Relaxed structures from a DFT study of an As vacancy near the interface of pseudomorphic Al0.25Ga0.75As on GaAs(001)

They can include metastable forms and reference structures, such as a clean host or a free molecule. Learned potentials proposed many of the starting structures, and made any amorphous part.

A periodic cell (Al12As95Ga84, charge +3), relaxed in r2SCAN:
191
Lattice="11.3359 0 0 0 11.3359 0 0 0 34.0223" pbc="T T T"
As 1.416 1.417 0.691
As 7.084 1.417 0.692
As 4.252 4.252 0.691
As 9.919 4.253 0.69
As 1.416 7.085 0.692
As 7.084 7.085 0.69
As 4.252 9.92 0.69
As 9.92 9.921 0.692
Ga 2.834 0 2.118
Ga 8.502 0.001 2.121
Ga -0.001 2.835 2.118
Ga 5.667 2.834 2.121
Ga 2.833 5.667 2.121
Ga 8.501 5.669 2.119
Ga 0 8.503 2.121
Ga 5.668 8.502 2.119
As 4.25 1.415 3.53
As 9.921 1.418 3.53
As 1.415 4.25 3.53
As 7.084 4.253 3.53
As 4.252 7.084 3.53
As 9.919 7.085 3.53
As 1.417 9.922 3.53
As 7.084 9.919 3.53
Ga 0.003 0.004 4.962
Ga 5.667 -0.001 4.959
Ga 2.831 2.831 4.96
Ga 8.502 2.835 4.958
Ga 5.668 5.669 4.961
Ga 11.335 5.668 4.959
Ga 2.834 8.502 4.958
Ga 8.502 8.502 4.96
As 1.417 1.418 6.379
As 7.085 1.418 6.364
As 4.248 4.249 6.364
As 9.917 4.253 6.368
As 1.417 7.086 6.364
As 7.085 7.086 6.37
As 4.252 9.918 6.368
As 9.921 9.922 6.365
Ga 8.504 0.003 7.795
Ga 5.664 2.832 7.794
Ga 11.33 2.84 7.806
Ga 2.831 5.665 7.794
Ga 8.502 5.668 7.802
Ga 0.002 8.505 7.795
Ga 5.667 8.502 7.802
Ga 2.839 11.331 7.806
As 4.259 1.414 9.211
As 9.91 1.421 9.21
As 7.077 4.249 9.202
As 1.413 4.26 9.211
As 4.248 7.077 9.202
As 9.921 7.093 9.202
As 1.42 9.911 9.21
As 7.092 9.922 9.202
Ga 0.007 0.008 10.629
Ga 5.687 0.001 10.64
Ga 2.826 2.827 10.63
Ga 8.482 2.834 10.64
Ga 0 5.688 10.64
Ga 5.663 5.664 10.635
Ga 2.833 8.483 10.64
Ga 8.506 8.506 10.634
As 1.416 1.418 12.041
As 4.241 4.243 12.037
As 9.899 4.271 12.021
As 7.084 7.085 12.034
As 4.27 9.9 12.021
As 9.927 9.928 12.037
As 7.085 1.418 12.078
As 1.417 7.085 12.078
Ga 11.308 2.862 13.43
Ga 2.86 11.31 13.43
Ga 8.538 0 13.49
Ga 5.631 2.835 13.49
Ga 2.833 5.633 13.49
Ga 8.492 5.677 13.466
Ga -0.001 8.539 13.49
Ga 5.676 8.493 13.467
As 4.194 1.399 14.89
As 9.973 1.436 14.89
As 1.398 4.196 14.89
As 7.073 4.247 14.87
As 4.246 7.074 14.87
As 9.922 7.098 14.871
As 7.097 9.923 14.87
As 1.435 9.975 14.89
Ga 5.678 0.022 16.259
Ga 8.488 2.811 16.262
Ga 5.603 5.603 16.295
Ga 0.021 5.679 16.26
Ga 2.811 8.491 16.263
Ga 8.568 8.568 16.298
Ga 0.35 0.352 16.354
Ga 2.484 2.485 16.354
As 4.102 4.103 17.625
As 10.071 10.072 17.627
As 7.082 1.414 17.692
As 9.887 4.283 17.652
As 1.414 7.083 17.693
As 7.083 7.084 17.657
As 4.282 9.889 17.653
Ga 5.645 2.857 19.062
Ga 2.856 5.646 19.061
Ga 8.472 5.698 19.121
Ga 5.698 8.472 19.122
Ga 11.312 8.525 19.062
Ga 8.524 11.313 19.062
Ga 11.113 3.053 19.308
Ga 3.052 11.115 19.309
As 9.896 1.387 20.539
As 4.261 1.455 20.537
As 7.066 4.248 20.509
As 1.454 4.262 20.537
As 4.247 7.067 20.509
As 9.917 7.109 20.509
As 1.386 9.897 20.538
As 7.107 9.918 20.509
Al 5.666 5.667 21.94
Al 11.322 5.689 21.939
Al 5.688 11.322 21.939
Al 0.012 0.013 21.971
Ga 2.82 2.822 21.997
Ga 8.477 2.853 21.962
Ga 2.853 8.477 21.961
Ga 8.502 8.503 21.955
As 1.411 1.411 23.392
As 7.079 1.412 23.363
As 4.256 4.257 23.365
As 9.918 4.263 23.355
As 1.411 7.08 23.363
As 7.08 7.081 23.357
As 4.263 9.919 23.355
As 9.923 9.924 23.36
Ga 5.666 2.835 24.792
Ga 11.325 2.845 24.795
Ga 2.834 5.667 24.792
Ga 8.498 5.673 24.786
Ga 5.672 8.499 24.786
Ga 11.334 8.506 24.79
Ga 2.845 11.326 24.795
Ga 8.505 11.335 24.79
As 4.252 1.416 26.204
As 9.913 1.423 26.203
As 1.415 4.253 26.204
As 7.087 4.251 26.2
As 4.25 7.088 26.2
As 9.916 7.088 26.2
As 1.422 9.914 26.203
As 7.087 9.917 26.2
Al 0 0.001 27.615
Al 5.671 -0.001 27.62
Ga 2.832 2.833 27.629
Ga 8.499 2.837 27.632
Al 5.667 5.669 27.616
Al 11.334 5.672 27.62
Ga 2.836 8.5 27.632
Ga 8.502 8.503 27.629
As 1.413 1.414 29.036
As 7.082 1.415 29.038
As 4.253 4.254 29.035
As 9.921 4.256 29.037
As 1.414 7.083 29.038
As 7.082 7.083 29.035
As 4.255 9.922 29.037
As 9.923 9.924 29.035
Ga 2.834 0 30.461
Ga 8.503 0.001 30.462
Ga -0.001 2.835 30.461
Ga 5.666 2.835 30.461
Ga 2.834 5.667 30.461
Ga 8.501 5.67 30.462
Ga 0 8.504 30.462
Ga 5.669 8.502 30.462
As 4.249 1.419 31.876
As 9.918 1.419 31.876
As 1.418 4.25 31.876
As 7.085 4.25 31.875
As 4.25 7.086 31.875
As 9.918 7.088 31.876
As 1.418 9.918 31.876
As 7.087 9.918 31.876
Al 0 0.001 33.297
Al 5.668 0.001 33.297
Ga 2.834 2.834 33.303
Ga 8.501 2.835 33.303
Al 0 5.669 33.297
Al 5.667 5.668 33.297
Ga 2.834 8.502 33.303
Ga 8.502 8.503 33.304

A periodic cell (Al12As95Ga84, charge +2, net moment 1 μB), relaxed in r2SCAN:
191
Lattice="11.3359 0 0 0 11.3359 0 0 0 34.0223" pbc="T T T"
As 1.415 1.411 0.696
As 7.083 1.411 0.696
As 4.252 4.248 0.695
As 9.92 4.248 0.696
As 1.415 7.079 0.696
As 7.083 7.079 0.696
As 4.252 9.916 0.696
As 9.92 9.916 0.695
Ga 0.004 2.832 2.122
Ga 5.672 2.833 2.122
Ga 2.839 5.666 2.122
Ga 8.506 5.667 2.122
Ga 0.004 8.501 2.122
Ga 5.672 8.5 2.122
Ga 2.838 11.335 2.122
Ga 8.507 11.334 2.123
As 4.26 1.412 3.536
As 9.931 1.411 3.539
As 1.426 4.247 3.536
As 7.093 4.248 3.537
As 4.262 7.079 3.537
As 9.928 7.08 3.536
As 1.426 9.916 3.538
As 7.094 9.915 3.536
Ga 5.681 -0.001 4.959
Ga 2.848 2.833 4.962
Ga 8.516 2.833 4.96
Ga 0.013 5.666 4.96
Ga 5.683 5.667 4.964
Ga 2.848 8.501 4.96
Ga 8.516 8.5 4.961
Ga 0.017 11.334 4.967
As 1.441 1.414 6.383
As 7.103 1.413 6.373
As 4.27 4.246 6.377
As 9.937 4.248 6.375
As 1.435 7.08 6.373
As 7.105 7.082 6.38
As 4.272 9.915 6.375
As 9.938 9.913 6.378
Ga 8.523 -0.001 7.797
Ga 0.022 2.835 7.8
Ga 5.692 2.831 7.799
Ga 2.855 5.667 7.796
Ga 8.528 5.668 7.803
Ga 0.023 8.496 7.8
Ga 5.692 8.504 7.801
Ga 2.867 11.333 7.805
As 4.295 1.408 9.226
As 9.942 1.415 9.211
As 7.114 4.244 9.214
As 1.442 4.252 9.216
As 4.275 7.083 9.21
As 9.95 7.08 9.224
As 1.444 9.915 9.211
As 7.116 9.918 9.219
Ga 2.862 2.825 10.623
Ga 8.535 2.833 10.638
Ga 0.033 5.666 10.65
Ga 5.701 5.671 10.623
Ga 2.867 8.505 10.631
Ga 8.537 8.506 10.64
Ga 0.025 11.331 10.628
Ga 5.724 0.001 10.66
As 1.44 1.414 12.039
As 4.285 4.241 12.03
As 7.119 7.082 12.043
As 7.173 1.401 12.092
As 9.954 4.237 12.063
As 1.443 7.106 12.062
As 4.284 9.92 12.051
As 9.956 9.925 12.062
Ga 5.727 2.844 13.438
Ga 2.884 5.68 13.431
Ga 0.005 2.781 13.48
Ga 8.535 5.666 13.46
Ga 0.028 8.53 13.5
Ga 5.713 8.507 13.456
Ga 2.826 11.311 13.45
Ga 8.625 0.008 13.56
As 4.297 1.377 14.84
As 7.137 4.232 14.878
As 1.402 4.274 14.85
As 4.301 7.066 14.856
As 9.942 7.088 14.881
As 1.448 9.945 14.934
As 7.12 9.927 14.883
As 10.111 1.361 15.052
Ga 3.11 3.083 16.032
Ga 8.537 2.779 16.281
Ga 0.03 5.706 16.312
Ga 5.735 5.684 16.273
Ga 2.884 8.481 16.252
Ga 8.552 8.533 16.294
Ga 5.688 11.31 16.312
Ga 0.37 0.07 16.664
As 7.08 1.416 17.704
As 4.29 4.291 17.731
As 9.896 4.275 17.673
As 1.416 7.129 17.704
As 7.09 7.13 17.701
As 4.201 9.943 17.686
As 9.973 9.952 17.716
Ga 2.458 0.048 18.764
Ga 5.625 2.777 19.138
Ga 2.807 5.708 19.097
Ga 8.447 5.676 19.139
Ga 5.625 8.528 19.12
Ga 8.48 11.307 19.096
Ga 11.283 8.488 19.158
Ga 11.09 3.035 19.347
As 4.047 1.35 20.357
As 7.038 4.23 20.528
As 1.434 4.264 20.543
As 4.229 7.09 20.53
As 1.384 9.94 20.489
As 7.054 9.923 20.529
As 9.859 1.38 20.566
As 9.87 7.068 20.552
Al 5.546 0.006 21.848
Ga 2.825 2.782 21.938
Al 5.636 5.662 21.948
Ga 2.809 8.527 21.929
Ga 8.438 2.842 21.988
Al 11.295 5.672 21.965
Ga 8.459 8.502 21.968
Al 11.329 11.316 21.957
As 6.987 1.391 23.317
As 4.217 4.238 23.345
As 1.388 7.097 23.347
As 4.221 9.931 23.349
As 1.384 1.411 23.368
As 9.891 4.246 23.373
As 7.046 7.075 23.367
As 9.887 9.921 23.361
Ga 5.631 2.829 24.779
Ga 11.306 2.826 24.795
Ga 2.801 5.664 24.769
Ga 8.47 5.668 24.793
Ga 5.633 8.505 24.778
Ga 11.303 8.502 24.786
Ga 2.805 11.333 24.787
Ga 8.442 11.333 24.759
As 4.221 1.415 26.202
As 9.87 1.409 26.185
As 1.391 4.249 26.197
As 7.056 4.24 26.195
As 4.218 7.081 26.189
As 9.892 7.084 26.202
As 1.392 9.913 26.2
As 7.054 9.914 26.196
Al 5.644 -0.001 27.617
Ga 2.81 2.835 27.626
Ga 8.475 2.83 27.626
Al 5.642 5.667 27.609
Al 11.314 5.667 27.617
Ga 2.81 8.496 27.625
Ga 8.477 8.503 27.625
Al 11.302 11.334 27.606
As 1.387 1.409 29.028
As 7.062 1.409 29.038
As 9.902 4.249 29.033
As 4.235 4.252 29.035
As 1.395 7.077 29.038
As 7.06 7.077 29.032
As 4.234 9.916 29.034
As 9.902 9.919 29.036
Ga 5.652 2.833 30.46
Ga 11.319 2.832 30.459
Ga 2.819 5.666 30.462
Ga 8.486 5.666 30.458
Ga 5.653 8.499 30.46
Ga 11.32 8.501 30.46
Ga 2.815 11.334 30.455
Ga 8.486 11.334 30.462
As 4.237 1.413 31.875
As 9.907 1.414 31.879
As 1.407 4.245 31.878
As 7.075 4.246 31.878
As 4.24 7.082 31.878
As 9.907 7.081 31.877
As 1.407 9.914 31.878
As 7.075 9.913 31.878
Al 5.661 -0.001 33.296
Al 11.33 -0.001 33.298
Ga 2.828 2.832 33.304
Ga 8.496 2.833 33.305
Al 5.662 5.667 33.297
Al 11.33 5.666 33.297
Ga 2.828 8.501 33.304
Ga 8.496 8.5 33.305

A periodic cell (Al12As95Ga84, charge -4, net moment 1 μB), relaxed in r2SCAN:
191
Lattice="11.3359 0 0 0 11.3359 0 0 0 34.0223" pbc="T T T"
As 1.399 1.416 0.698
As 7.067 1.416 0.698
As 4.239 4.255 0.701
As 9.906 4.254 0.7
As 1.399 7.083 0.698
As 7.067 7.084 0.698
As 4.238 9.922 0.701
As 9.906 9.922 0.701
Ga 2.824 0.011 2.121
Ga 8.491 0.011 2.121
Ga 5.659 2.844 2.121
Ga 11.327 2.844 2.121
Ga 2.824 5.68 2.12
Ga 8.492 5.679 2.121
Ga 5.659 8.512 2.121
Ga 11.327 8.511 2.121
As 4.237 1.432 3.544
As 9.902 1.432 3.543
As 1.401 4.268 3.543
As 7.069 4.266 3.544
As 4.236 7.1 3.544
As 9.904 7.1 3.544
As 1.401 9.934 3.544
As 7.069 9.935 3.544
Ga 5.657 0.024 4.966
Ga 11.323 0.023 4.964
Ga 2.825 2.861 4.963
Ga 8.492 2.858 4.966
Ga 5.656 5.691 4.965
Ga 11.326 5.692 4.966
Ga 2.824 8.526 4.966
Ga 8.492 8.527 4.964
As 1.398 1.448 6.375
As 7.069 1.445 6.385
As 4.235 4.28 6.385
As 9.903 4.28 6.383
As 1.401 7.113 6.385
As 7.068 7.114 6.38
As 4.234 9.948 6.384
As 9.902 9.947 6.385
Ga 2.816 0.04 7.802
Ga 8.49 0.036 7.813
Ga 5.655 2.869 7.811
Ga 11.324 2.87 7.808
Ga 2.821 5.703 7.813
Ga 8.488 5.705 7.807
Ga 5.656 8.537 7.808
Ga 11.324 8.538 7.811
As 4.224 1.459 9.217
As 9.904 1.458 9.222
As 1.398 4.288 9.222
As 7.068 4.292 9.22
As 4.233 7.128 9.222
As 9.899 7.124 9.22
As 1.397 9.968 9.217
As 7.064 9.958 9.223
Ga 5.637 0.042 10.649
Ga 2.816 8.557 10.649
Ga 11.32 0.047 10.661
Ga 2.811 2.874 10.662
Ga 8.485 2.878 10.654
Ga 5.648 5.708 10.654
Ga 11.316 5.709 10.655
Ga 8.486 8.545 10.655
As 7.045 1.465 12.043
As 1.391 7.148 12.045
As 1.4 1.456 12.077
As 4.225 4.299 12.062
As 9.902 4.289 12.065
As 7.062 7.129 12.06
As 4.223 9.969 12.073
As 9.893 9.968 12.062
Ga 2.81 0.044 13.537
Ga 8.457 0.054 13.479
Ga 5.632 2.87 13.501
Ga 11.317 2.873 13.519
Ga 2.799 5.732 13.479
Ga 8.479 5.71 13.495
Ga 5.642 8.547 13.499
Ga 11.32 8.562 13.502
As 4.206 1.492 14.936
As 9.846 1.461 14.877
As 1.392 4.339 14.878
As 7.053 4.292 14.889
As 4.217 7.138 14.903
As 9.893 7.138 14.886
As 1.36 9.985 14.939
As 7.05 9.969 14.903
Ga 5.635 0.053 16.348
Ga 5.652 5.713 16.324
Ga 11.235 5.661 16.344
Ga 8.469 8.53 16.327
Ga 11.249 0.11 16.387
Ga 2.745 2.932 16.386
Ga 8.524 2.944 16.354
Ga 2.794 8.55 16.351
Ga 1.466 1.383 17.697
As 7.112 1.433 17.727
As 4.262 4.307 17.728
As 1.406 7.066 17.721
As 7.096 7.081 17.728
As 9.877 9.921 17.726
As 10.091 4.097 17.799
As 4.212 9.971 17.771
Ga 8.593 5.577 19.042
Ga 5.668 2.837 19.123
Ga 0.002 8.506 19.12
Ga 5.663 8.505 19.131
Ga 2.763 0.082 19.242
Ga 8.563 0.053 19.212
Ga 2.771 5.607 19.21
As 10.111 1.521 20.377
As 1.304 4.035 20.36
As 7.134 4.226 20.532
As 9.944 7.037 20.527
As 4.254 7.066 20.543
As 7.099 9.906 20.546
As 4.296 1.425 20.611
As 1.416 9.877 20.605
Al 0.091 5.55 21.838
Al 11.271 0.022 21.894
Ga 8.605 2.73 21.853
Ga 2.797 2.899 21.896
Al 5.693 5.637 21.924
Ga 8.527 8.466 21.929
Ga 2.833 8.453 21.975
Al 5.702 11.322 21.972
As 1.421 1.396 23.337
As 9.942 4.225 23.324
As 7.132 1.402 23.368
As 4.272 4.234 23.367
As 1.408 7.01 23.361
As 7.095 7.058 23.363
As 4.258 9.902 23.376
As 9.934 9.894 23.367
Ga 0.009 2.809 24.741
Ga 8.527 5.627 24.743
Ga 5.688 2.808 24.757
Ga 2.848 5.636 24.773
Ga 0.007 8.459 24.754
Ga 5.675 8.479 24.771
Ga 2.823 11.328 24.758
Ga 8.517 11.306 24.774
As 4.255 1.397 26.197
As 9.931 1.397 26.204
As 1.419 4.221 26.203
As 7.096 4.23 26.199
As 4.254 7.064 26.209
As 9.92 7.053 26.201
As 1.416 9.892 26.195
As 7.087 9.896 26.211
Ga 2.835 2.809 27.609
Ga 8.507 2.811 27.607
Al 0.002 5.641 27.604
Al 5.673 5.644 27.605
Ga 2.833 8.485 27.609
Ga 8.503 8.474 27.609
Al 0.002 11.311 27.604
Al 5.663 11.315 27.606
As 1.411 1.393 29.041
As 7.076 1.397 29.037
As 4.25 4.236 29.037
As 9.918 4.234 29.041
As 1.408 7.064 29.037
As 7.077 7.062 29.042
As 4.247 9.906 29.042
As 9.916 9.902 29.038
Ga 2.83 5.655 30.45
Ga 8.496 11.321 30.45
Ga 5.664 2.82 30.451
Ga 11.333 2.817 30.452
Ga 8.499 5.652 30.453
Ga 5.663 8.488 30.452
Ga 11.331 8.488 30.451
Ga 2.829 11.322 30.456
As 4.241 1.409 31.886
As 9.908 1.406 31.885
As 1.407 4.242 31.884
As 7.074 4.241 31.885
As 4.24 7.075 31.885
As 9.909 7.075 31.886
As 1.405 9.909 31.886
As 7.074 9.91 31.885
Ga 2.826 2.831 33.301
Ga 8.494 2.829 33.3
Al 5.659 5.663 33.296
Al 11.327 5.662 33.296
Ga 2.825 8.498 33.301
Ga 8.493 8.498 33.3
Al 5.658 11.331 33.297
Al 11.326 11.33 33.297

A periodic cell (Al12As95Ga84, charge -4, net moment 1 μB), relaxed in r2SCAN:
191
Lattice="11.3359 0 0 0 11.3359 0 0 0 34.0223" pbc="T T T"
As 1.415 1.4 0.698
As 7.082 1.4 0.698
As 4.254 4.24 0.701
As 9.921 4.239 0.701
As 1.415 7.068 0.698
As 7.083 7.068 0.698
As 4.253 9.908 0.7
As 9.921 9.907 0.701
Ga 0.01 2.825 2.121
Ga 5.679 2.825 2.12
Ga 2.843 5.66 2.12
Ga 8.511 5.66 2.121
Ga 0.01 8.492 2.121
Ga 5.678 8.493 2.121
Ga 2.843 11.328 2.121
Ga 8.51 11.328 2.121
As 4.267 1.402 3.543
As 9.933 1.402 3.544
As 1.431 4.238 3.544
As 7.099 4.237 3.544
As 4.266 7.07 3.544
As 9.934 7.07 3.544
As 1.431 9.904 3.543
As 7.099 9.905 3.544
Ga 2.86 2.826 4.963
Ga 8.525 2.825 4.966
Ga 0.023 5.659 4.966
Ga 5.69 5.657 4.965
Ga 2.857 8.493 4.966
Ga 8.526 8.494 4.965
Ga 0.022 11.324 4.964
Ga 5.691 11.327 4.966
As 1.448 1.399 6.376
As 7.112 1.402 6.385
As 4.279 4.236 6.385
As 9.948 4.235 6.384
As 1.444 7.07 6.385
As 7.113 7.069 6.38
As 4.279 9.904 6.383
As 9.947 9.903 6.385
Ga 0.04 2.817 7.803
Ga 5.702 2.822 7.813
Ga 2.868 5.656 7.812
Ga 8.536 5.657 7.808
Ga 0.035 8.491 7.814
Ga 5.704 8.489 7.807
Ga 2.869 11.325 7.808
Ga 8.537 11.325 7.812
As 4.287 1.399 9.223
As 9.967 1.398 9.218
As 1.458 4.225 9.218
As 7.127 4.234 9.223
As 4.291 7.069 9.22
As 9.957 7.065 9.223
As 1.457 9.905 9.222
As 7.123 9.9 9.22
Ga 8.556 2.817 10.649
Ga 0.041 5.638 10.649
Ga 2.874 2.812 10.663
Ga 5.708 5.649 10.655
Ga 2.877 8.486 10.655
Ga 8.545 8.486 10.656
Ga 0.046 11.32 10.662
Ga 5.709 11.317 10.655
As 7.147 1.391 12.046
As 1.464 7.045 12.044
As 1.455 1.401 12.077
As 4.299 4.225 12.063
As 9.968 4.223 12.073
As 7.128 7.063 12.061
As 4.289 9.903 12.065
As 9.968 9.893 12.062
Ga 0.043 2.811 13.538
Ga 5.731 2.799 13.48
Ga 2.87 5.633 13.502
Ga 8.546 5.643 13.5
Ga 0.054 8.458 13.48
Ga 5.709 8.48 13.496
Ga 2.872 11.317 13.519
Ga 8.561 11.321 13.503
As 4.338 1.392 14.878
As 9.984 1.361 14.94
As 1.492 4.207 14.937
As 7.138 4.218 14.904
As 4.291 7.054 14.89
As 9.968 7.05 14.904
As 1.461 9.848 14.878
As 7.137 9.894 14.887
Ga 0.053 5.635 16.349
Ga 5.713 5.653 16.324
Ga 8.529 8.469 16.328
Ga 5.659 11.236 16.346
Ga 2.931 2.745 16.387
Ga 8.549 2.794 16.351
Ga 2.944 8.526 16.355
Ga 0.11 11.251 16.389
As 7.065 1.407 17.722
Ga 1.385 1.465 17.701
As 4.306 4.263 17.727
As 1.433 7.113 17.727
As 7.08 7.096 17.728
As 9.92 9.878 17.725
As 9.971 4.213 17.772
As 4.095 10.093 17.801
Ga 5.577 8.594 19.041
Ga 8.505 0.003 19.12
Ga 2.837 5.669 19.123
Ga 8.505 5.663 19.131
Ga 0.081 2.764 19.242
Ga 5.606 2.772 19.209
Ga 0.052 8.565 19.212
As 4.032 1.304 20.357
As 1.522 10.113 20.375
As 7.066 4.255 20.543
As 4.226 7.135 20.532
As 9.906 7.099 20.545
As 7.036 9.944 20.527
As 9.876 1.416 20.605
As 1.424 4.298 20.611
Al 5.548 0.092 21.836
Ga 2.898 2.798 21.895
Al 5.636 5.694 21.923
Ga 8.466 8.527 21.928
Ga 2.729 8.606 21.852
Al 0.022 11.271 21.893
Ga 8.452 2.834 21.974
Al 11.321 5.704 21.971
As 1.395 1.422 23.336
As 4.224 9.943 23.324
As 7.008 1.409 23.36
As 4.233 4.272 23.367
As 9.901 4.259 23.376
As 1.402 7.133 23.367
As 7.057 7.096 23.363
As 9.894 9.935 23.366
Ga 2.808 0.01 24.74
Ga 5.626 8.528 24.743
Ga 8.458 0.007 24.753
Ga 5.635 2.849 24.772
Ga 11.327 2.824 24.757
Ga 2.807 5.689 24.756
Ga 8.478 5.676 24.77
Ga 11.305 8.518 24.774
As 4.219 1.42 26.203
As 9.89 1.416 26.194
As 1.396 4.256 26.197
As 7.063 4.255 26.209
As 4.229 7.097 26.199
As 9.895 7.088 26.21
As 1.396 9.932 26.203
As 7.052 9.921 26.2
Al 5.64 0.003 27.604
Al 11.309 0.003 27.604
Ga 2.808 2.836 27.608
Ga 8.484 2.833 27.609
Al 5.643 5.674 27.604
Al 11.315 5.664 27.605
Ga 2.809 8.508 27.607
Ga 8.473 8.504 27.609
As 1.391 1.411 29.04
As 7.063 1.409 29.037
As 9.905 4.248 29.041
As 4.235 4.25 29.037
As 1.396 7.077 29.037
As 7.061 7.078 29.042
As 4.233 9.919 29.04
As 9.901 9.917 29.037
Ga 5.654 2.831 30.449
Ga 11.32 8.498 30.45
Ga 11.321 2.83 30.456
Ga 2.819 5.665 30.451
Ga 8.487 5.664 30.452
Ga 5.651 8.5 30.453
Ga 2.816 11.334 30.452
Ga 8.486 11.332 30.451
As 4.241 1.408 31.883
As 9.908 1.406 31.886
As 1.407 4.242 31.886
As 7.074 4.241 31.884
As 4.24 7.075 31.885
As 9.909 7.075 31.884
As 1.405 9.909 31.884
As 7.074 9.91 31.885
Ga 2.83 2.827 33.301
Ga 8.497 2.826 33.301
Al 5.662 5.66 33.296
Al 11.33 5.659 33.296
Ga 2.828 8.495 33.3
Ga 8.497 8.494 33.3
Al 5.661 11.328 33.296
Al 11.329 11.327 33.297

A periodic cell (Al12As95Ga84, charge -3), relaxed in r2SCAN:
191
Lattice="11.3359 0 0 0 11.3359 0 0 0 34.0223" pbc="T T T"
As 1.406 1.422 0.701
As 7.074 1.422 0.701
As 4.246 4.262 0.701
As 9.913 4.261 0.701
As 1.406 7.09 0.701
As 7.074 7.09 0.701
As 4.245 9.929 0.701
As 9.913 9.929 0.702
Ga 2.824 0.009 2.124
Ga 8.491 0.009 2.123
Ga 5.659 2.843 2.123
Ga 11.326 2.844 2.124
Ga 2.824 5.678 2.123
Ga 8.492 5.677 2.124
Ga 5.658 8.511 2.124
Ga 11.326 8.511 2.123
As 4.237 1.432 3.54
As 9.903 1.431 3.539
As 1.402 4.268 3.54
As 7.069 4.266 3.541
As 4.236 7.099 3.541
As 9.905 7.099 3.541
As 1.401 9.933 3.541
As 7.069 9.934 3.541
Ga 5.652 0.017 4.967
Ga 11.318 0.016 4.965
Ga 8.485 2.85 4.967
Ga 2.818 2.852 4.964
Ga 5.651 5.684 4.966
Ga 11.32 5.685 4.967
Ga 2.817 8.518 4.967
Ga 8.486 8.519 4.965
As 1.393 1.441 6.37
As 7.064 1.438 6.38
As 4.229 4.273 6.378
As 9.897 4.273 6.377
As 1.396 7.106 6.38
As 7.063 7.107 6.375
As 4.229 9.941 6.378
As 9.897 9.941 6.378
Ga 2.806 0.028 7.802
Ga 8.479 0.023 7.813
Ga 5.644 2.857 7.811
Ga 11.313 2.857 7.807
Ga 2.811 5.691 7.813
Ga 8.478 5.692 7.807
Ga 5.645 8.525 7.808
Ga 11.313 8.526 7.811
As 4.214 1.447 9.212
As 9.894 1.447 9.216
As 1.388 4.276 9.217
As 7.058 4.281 9.214
As 4.224 7.116 9.217
As 9.89 7.112 9.214
As 7.054 9.947 9.217
As 1.387 9.956 9.212
Ga 5.626 0.03 10.648
Ga 2.805 8.544 10.648
Ga 11.309 0.035 10.66
Ga 2.8 2.862 10.661
Ga 8.474 2.865 10.653
Ga 5.638 5.696 10.653
Ga 11.305 5.697 10.653
Ga 8.475 8.533 10.653
As 7.035 1.454 12.038
As 1.381 7.136 12.038
As 1.39 1.444 12.07
As 4.215 4.288 12.056
As 9.892 4.279 12.058
As 7.052 7.118 12.054
As 4.213 9.958 12.066
As 9.883 9.957 12.055
Ga 2.802 0.034 13.535
Ga 8.449 0.044 13.477
Ga 5.623 2.859 13.499
Ga 11.308 2.863 13.517
Ga 2.791 5.722 13.477
Ga 8.47 5.7 13.494
Ga 5.633 8.537 13.498
Ga 11.312 8.55 13.499
As 4.198 1.484 14.932
As 9.838 1.453 14.872
As 1.384 4.331 14.873
As 7.044 4.284 14.885
As 4.21 7.13 14.899
As 9.885 7.13 14.882
As 1.352 9.974 14.933
As 7.042 9.96 14.899
Ga 5.629 0.048 16.346
Ga 5.647 5.708 16.322
Ga 11.23 5.655 16.342
Ga 2.788 8.544 16.349
Ga 8.463 8.524 16.326
Ga 11.244 0.102 16.382
Ga 2.739 2.928 16.384
Ga 8.517 2.938 16.351
Ga 1.459 1.378 17.695
As 7.107 1.429 17.724
As 4.257 4.304 17.726
As 1.401 7.062 17.719
As 7.092 7.076 17.726
As 9.873 9.917 17.722
As 10.085 4.092 17.796
As 4.208 9.967 17.769
Ga 8.593 5.576 19.041
Ga 5.667 2.838 19.122
Ga 0 8.506 19.119
Ga 5.663 8.505 19.129
Ga 2.763 0.082 19.241
Ga 8.564 0.054 19.21
Ga 2.77 5.608 19.209
As 10.113 1.526 20.375
As 1.304 4.04 20.366
As 7.134 4.229 20.532
As 9.943 7.04 20.528
As 4.254 7.069 20.543
As 7.099 9.909 20.544
As 4.296 1.428 20.611
As 1.416 9.878 20.605
Al 0.094 5.559 21.84
Al 11.275 0.029 21.892
Ga 8.608 2.737 21.852
Ga 2.801 2.903 21.897
Al 5.696 5.643 21.923
Ga 8.529 8.472 21.928
Ga 2.837 8.459 21.974
Al 5.706 11.327 21.97
As 1.425 1.402 23.339
As 9.947 4.232 23.327
As 7.137 1.409 23.369
As 4.276 4.24 23.37
As 1.413 7.018 23.364
As 7.099 7.064 23.365
As 4.263 9.909 23.378
As 9.938 9.902 23.367
Ga 0.016 2.818 24.741
Ga 8.533 5.636 24.744
Ga 2.83 0.001 24.758
Ga 5.696 2.817 24.756
Ga 2.855 5.645 24.773
Ga 0.014 8.469 24.753
Ga 5.682 8.487 24.771
Ga 8.524 11.315 24.773
As 4.263 1.407 26.201
As 9.939 1.407 26.207
As 1.427 4.23 26.207
As 7.105 4.24 26.203
As 4.262 7.074 26.214
As 9.928 7.065 26.204
As 1.425 9.902 26.2
As 7.096 9.906 26.214
Ga 2.845 2.82 27.61
Ga 8.516 2.822 27.608
Al 0.012 5.653 27.605
Al 5.683 5.655 27.605
Ga 2.842 8.496 27.611
Ga 8.513 8.485 27.61
Al 0.012 11.323 27.605
Al 5.674 11.327 27.607
As 1.421 1.404 29.045
As 7.087 1.409 29.042
As 4.261 4.248 29.042
As 9.929 4.246 29.045
As 1.418 7.076 29.042
As 7.088 7.074 29.046
As 4.258 9.918 29.046
As 9.927 9.915 29.042
Ga 0.005 2.827 30.454
Ga 5.672 2.83 30.453
Ga 2.839 5.664 30.452
Ga 8.507 5.661 30.455
Ga 0.004 8.497 30.453
Ga 5.671 8.497 30.454
Ga 2.838 11.331 30.457
Ga 8.505 11.331 30.452
As 4.25 1.419 31.888
As 9.917 1.417 31.887
As 1.417 4.251 31.886
As 7.084 4.25 31.887
As 4.249 7.086 31.887
As 9.918 7.085 31.887
As 1.415 9.918 31.888
As 7.084 9.919 31.886
Al 5.665 0.002 33.297
Al 11.333 0.002 33.298
Ga 2.832 2.837 33.304
Ga 8.499 2.835 33.303
Al 5.665 5.67 33.297
Al 11.334 5.669 33.297
Ga 2.831 8.504 33.303
Ga 8.499 8.504 33.303
